First-principles data

## Y2Zn2Al (space group P4/mbm), (100) surface, 13.8 Å film
PET-MAD-S 1.6 (machine-learned potential) results
surface energy per unit area: 1.29 J/m²

## ScTa2Ga4 (space group I4/mmm)
DFT-r2SCAN results
density of states within about 0.2 eV of the Fermi energy: 0.346 states/eV per atom

## MoCu2Al6 (space group P-3m1), W substituting for Mo, 1 in 4
DFT (LDA) results
density of states within about 0.4 eV of the Fermi energy: 0.431 states/eV per atom

## intermetallic FePtNi2 (space group I-4m2, tetragonal)
mTASK results
magnetization M: 1.33 Bohr magnetons per atom